Within r2SCAN on HSE06 geometries, the Y-N pair (Y(Hf)–N(O)) in monoclinic HfO2 in P21/c (charge -1, spin 1/2, on the O site with 4 Hf at a mean 2.20 Å, about C1 symmetry, nucleus: O with 2 Hf at 2.00 to 2.08 Å and 1 Y at 2.16 Å, 2.67 Å from the atom with the most spin) (remark: this charge is never the stable one; in a test radical the isotropic part was over 25% off the all-electron value) is found to have a Fermi contact hyperfine coupling a_iso of ¹⁷O of -8.30 MHz and an A_dip(¹⁷O) (A∥ = A_iso + 2A_dip) of -4.84 MHz.
In incorporated on the Zr sublattice in monoclinic ZrO2 (charge +1, spin 1, about C1 symmetry, nucleus: O with 2 Zr at 2.08 to 2.13 Å and 1 O at 2.32 Å, 2.98 Å from the atom with the most spin) was studied in DD-PBE0 on HSE06 geometries (remark: a lower, rearranged state exists), where its Fermi contact hyperfine coupling a_iso of ¹⁷O equals -21.5 MHz, its A_dip(¹⁷O) (A∥ = A_iso + 2A_dip) equals -48.6 MHz, its C_Q(¹⁷O) equals -11.4 MHz and its Voronoi atomic spin population ρ equals 0.630 electrons.
F on O's site next to Ga on Hf's site in HfZrO4 in Pc (polar orthorhombic phase, Hf and Zr in alternate (001) planes, charge -1, spin 1/2, on the O site with 2 Hf and 1 Zr at a mean 2.11 Å, about C1 symmetry, nucleus: O with 2 Zr at 2.07 to 2.14 Å and 1 Hf at 2.10 Å, 2.77 Å from the atom with the most spin) was studied in hybrid DFT (HSE06) (remark: this charge is never the stable one), where its Fermi contact hyperfine coupling a_iso of ¹⁷O equals -42.3 MHz, its A_dip(¹⁷O) (A∥ = A_iso + 2A_dip) equals -3.75 MHz, its C_Q(¹⁷O) equals 1.24 MHz, its η_EFG equals 0.85, its Voronoi atomic spin population ρ equals 0.051 electrons and its l = 0 projected spin population in the atom's PAW sphere equals 0.005 electrons.
The F-Cl pair (F(O)–Cl(O)) in sapphire (Al2O3) (charge -1, spin 1/2, about C1 symmetry, nucleus: O with 4 Al at 1.79 to 2.02 Å, 2.67 Å from the atom with the most spin) was studied in r2SCAN on HSE06 geometries (remark: this charge is never the stable one; in a test radical the isotropic part was over 25% off the all-electron value), where its Fermi contact hyperfine coupling a_iso of ¹⁷O equals -98.0 MHz and its A_dip(¹⁷O) (A∥ = A_iso + 2A_dip) equals -11.0 MHz.
Within hybrid DFT (HSE06), Ca on Ga's site next to Sn on Ga's site in beta-Ga2O3 in C2/m (charge +1, spin 1/2, on the Ga site with 6 O at a mean 2.00 Å and the Ga site with 6 O at a mean 2.00 Å, about C1 symmetry, nucleus: O with 3 Ga at 1.84 to 1.97 Å, 2.78 Å from the atom with the most spin) is found to have a Fermi contact hyperfine coupling a_iso of ¹⁷O of -14.4 MHz, an A_dip(¹⁷O) (A∥ = A_iso + 2A_dip) of -12.0 MHz, a C_Q(¹⁷O) of 4.14 MHz, a η_EFG of 0.52, a Voronoi atomic spin population ρ of 0.067 electrons and a l = 0 projected spin population in the atom's PAW sphere of 0.002 electrons.